{"formula": "gas-phase ion-pair formation e⁻ + SiF(NMe2)3 → SiF(NMe2)2⁺ + NMe2⁻ + e⁻", "xc": "B2GP-PLYP-D3(BJ)//ωB97X-D3(BJ)", "remark": "not checked against measurements", "thermochemical threshold energy at 0 K [eV]": 9.63}
{"formula": "gas-phase dissociative electron attachment e⁻ + SnH(NMe2)2 → Sn(NMe2)2⁻ + H", "xc": "ωB97M-V//ωB97X-D3(BJ)", "remark": "not checked against measurements", "thermochemical threshold energy at 0 K [eV]": 0.71}
{"formula": "dissociative attachment of a free electron to SnF2Cl2 (gas phase, products SnF2Cl⁻ and Cl)", "xc": "PBE0-D3(BJ)//ωB97X-D3(BJ)", "remark": "not checked against measurements", "thermochemical threshold energy at 0 K [eV]": -0.52}
{"formula": "the gas-phase dissociative ionization e⁻ + Co(PF3)3 → Co(PF3)2⁺ + PF3 + 2 e⁻", "xc": "PBE0-D3(BJ)//ωB97X-D3(BJ)", "remark": "not checked against measurements", "thermochemical threshold energy at 0 K [eV]": 8.11}
{"formula": "dissociative ionization channel Sn(allyl)(g) + e⁻ → Sn(g) + allyl⁺(g) + 2 e⁻", "xc": "PBE0-D3(BJ)//ωB97X-D3(BJ)", "remark": "not checked against measurements; an atom's spin-orbit lowering may be too small", "thermochemical threshold energy at 0 K [eV]": 10.23}
{"formula": "the gas-phase dissociative electron attachment e⁻ + InMe2(iPr) → InMe(iPr)⁻ + CH3", "xc": "B2GP-PLYP-D3(BJ)//ωB97X-D3(BJ)", "remark": "not checked against measurements", "thermochemical threshold energy at 0 K [eV]": 1.32}
{"formula": "dissociative attachment of a free electron to SiOBr2 (gas phase, products SiBr2⁻ and O)", "xc": "CCSD(T)//ωB97X-D3(BJ)", "remark": "not checked against measurements", "thermochemical threshold energy at 0 K [eV]": 4.01}
{"formula": "gas-phase ion-pair formation e⁻ + InMe2(dmae) → InMe2⁻ + dmae⁺ (rearranged) + e⁻", "case": "dmae: 2-dimethylaminoethoxo", "xc": "r2SCAN-D4//ωB97X-D3(BJ)", "remark": "not checked against measurements", "thermochemical threshold energy at 0 K [eV]": 7.70}
{"formula": "gas-phase dissociative electron attachment e⁻ + toluene → CH2Ph + H⁻", "xc": "CCSD(T)//ωB97X-D3(BJ)", "remark": "not checked against measurements", "thermochemical threshold energy at 0 K [eV]": 3.13}
{"formula": "gas-phase dissociative ionization e⁻ + SnPhCl3 → SnCl3⁺ + Ph + 2 e⁻", "xc": "ωB97M-V//ωB97X-D3(BJ)", "remark": "not checked against measurements", "thermochemical threshold energy at 0 K [eV]": 11.96}
{"formula": "the gas-phase dissociative electron attachment e⁻ + ZnMe(CF3) → Zn(CF3) + CH3⁻", "xc": "B2GP-PLYP-D3(BJ)//ωB97X-D3(BJ)", "remark": "not checked against measurements", "thermochemical threshold energy at 0 K [eV]": 3.15}
{"formula": "gas-phase dissociative electron attachment e⁻ + SiMe2I2 → SiMe2I⁻ + I", "xc": "B2GP-PLYP-D3(BJ)//ωB97X-D3(BJ)", "remark": "not checked against measurements", "thermochemical threshold energy at 0 K [eV]": 1.55}